{"formula": "HgAu₂O₂", "sg": "#92", "xc": "r²SCAN+D4", "theoretical density [g/cc]": 12.76, "energy above the lowest-energy combination of other phases [meV per atom]": 99}
{"formula": "Na₂AuSb", "sg": "#63", "xc": "HSE06", "calculated direct gap E_g^dir [eV]": 0.72, "theoretical density [g/cc]": 5.80, "energy above the lowest-energy combination of other phases [meV per atom]": -68}
{"formula": "VNiAs", "sg": "#189", "xc": "r²SCAN", "magnetization M [μB per atom]": 0.0}
{"formula": "Co3O(PO4)2(OH)", "sg": "P1", "xc": "r²SCAN+U", "atomic volume [A^3/atom]": 10}
{"formula": "cryolite-type trisodium hexafluorochromate", "xc": "HSE06", "Heyd–Scuseria–Ernzerhof (HSE06) energy gap E_g [eV]": 5.99}
{"formula": "CsMnTe2", "sg": "I-4m2", "xc": "r²SCAN", "theoretical density [g/cc]": 4.84, "energy above the lowest-energy combination of other phases [meV per atom]": 156, "E_coh per atom [eV/atom]": 2.88, "density of states at the Fermi level [per eV per atom]": 0.40}
{"formula": "BaPb2NiO6", "sg": "P-31m", "xc": "PBE", "formation energy [eV/atom]": -1.3}
{"formula": "Cs3YF6", "sg": "P-1", "xc": "r²SCAN", "formation energy [eV/atom]": -3.6}
{"formula": "CdSnF6", "sg": "R-3", "xc": "HSE06", "magnetization M [μB per atom]": 0.0}
{"formula": "ordered HoOBr₀.₆Cl₀.₄", "sg": "#85", "xc": "r²SCAN+rVV10", "theoretical density [g/cc]": 6.55, "energy above the lowest-energy combination of other phases [meV per atom]": 30}
{"formula": "BaLa₂Se₄", "sg": "#122", "xc": "r²SCAN+rVV10", "theoretical density [g/cc]": 6.13, "energy above the lowest-energy combination of other phases [meV per atom]": -11, "E_coh per atom [eV/atom]": 5.45}
{"formula": "SrAg₄In₄", "sg": "#125", "xc": "r²SCAN", "magnetization M [μB per atom]": 0.0}